Mg6Rh2Pd [P-3m1] was studied in MACE-MPA-0 (machine-learned potential), where its bulk modulus equals 73 GPa.

Within r2SCAN meta-GGA, V8CrW3 [C2/m] is found to have a bulk modulus of 229 GPa.

ordered Mg₀.₂₅Cd₀.₅Hg₀.₂₅S [I4̄2m, no. 121] was studied in PET-OMAD-S (machine-learned potential), where its bulk modulus equals 58 GPa.

TiPt₂ [I4/mmm, no. 139] was studied in PET-OMat-S (machine-learned potential) (remark: doubtful: the cell is unstable against strain in DFT), where its bulk modulus equals 202 GPa.

AgCu [Pmma, no. 51] was studied in DFT (PBEsol), where its bulk modulus equals 138 GPa.

NbIrCuAl [F4̄3m, no. 216] was studied in PET-OMat-S (machine-learned potential), where its bulk modulus equals 192 GPa.

Within DFT (PBEsol), CrPt₂ [Immm, no. 71] (remark: not the ground state; doubtful) is found to have a bulk modulus of 294 GPa.

Within PET-OMat-S (machine-learned potential), HfLu2Au [P4/mmm] is found to have a bulk modulus of 78 GPa.

Sr₂PdPtGe₆ [Amm2, no. 38] was studied in DFT (PBEsol), where its bulk modulus equals 86 GPa.

Within SevenNet-l3i5+D3(BJ) (machine-learned potential), CdV2O6 [Amm2] is found to have a bulk modulus of 47 GPa.

Fe4Ag5 [I4/mmm] was studied in EAM (force field), where its bulk modulus equals 124 GPa.

Ge₃CO₈ [C2, no. 5] was studied in r2SCAN meta-GGA, where its bulk modulus equals 48 GPa.

Within HSE06 hybrid DFT, SrCd₂Bi₂ [P3̄m1, no. 164] is found to have a bulk modulus of 36 GPa.

Within EAM (force field), Cu₄Pt [C2/m, no. 12] is found to have a bulk modulus of 155 GPa.

Nb₂W₃ [R3̄m, no. 166] was studied in DFT (PBEsol), where its bulk modulus equals 266 GPa.

Within DFT (PBEsol), SrNiCuZn [R3m, no. 160] is found to have a bulk modulus of 63 GPa.

InAl4P4Sb [R3m] was studied in DFT-LDA, where its bulk modulus equals 76 GPa.

Within PET-OMat-S+D3(BJ) (machine-learned potential), Sn7GeAs8Se8 [P2] is found to have a bulk modulus of 25 GPa.

Within HSE06 hybrid DFT, MoRhNi [P6₃/mmc, no. 194] (remark: doubtful) is found to have a bulk modulus of 266 GPa.

Within DFT (PBEsol), Hf4RhPd [P4/mmm] is found to have a bulk modulus of 154 GPa.

Within DFT (PBEsol), Si7C [I-42m] is found to have a bulk modulus of 114 GPa.

Within r2SCAN meta-GGA, RuAsSe [P2₁/c, no. 14] is found to have a bulk modulus of 150 GPa.

BaAlGaTe₄ [P4̄2m, no. 111] was studied in HISS, where its bulk modulus equals 24 GPa.

Within GFN1-xTB (tight binding), WMo₂S₅Se [P3m1, no. 156] (remark: doubtful: it relaxed to a cell whose proportions differ from the given one's by over 8%) is found to have a bulk modulus of 56 GPa.

Within DFT (PBEsol), Cu₃Al₃Se₄S₂ [Cm, no. 8] is found to have a bulk modulus of 72 GPa.

In₃Ga₃S₃TeSe₂ [P31m, no. 157] was studied in PBEsol+D3(BJ), where its bulk modulus equals 35 GPa.

Hf4AsGaN2 [P-6m2] was studied in PET-MAD-S 1.6 (machine-learned potential), where its bulk modulus equals 156 GPa.

ErPtP [F4̄3m, no. 216] was studied in PET-OMat-S (machine-learned potential), where its bulk modulus equals 115 GPa.

Within r2SCAN meta-GGA, CdAs₂O₆ [P3̄1m, no. 162] is found to have a bulk modulus of 154 GPa.

SnSi₅ [Imm2, no. 44] was studied in PET-OMAD-S (machine-learned potential), where its bulk modulus equals 76 GPa.

Within HSE12, Zr₆PtIn [Pm3̄, no. 200] is found to have a bulk modulus of 121 GPa.

TiAuIn [F4̄3m, no. 216] was studied in DFT-LDA, where its bulk modulus equals 131 GPa.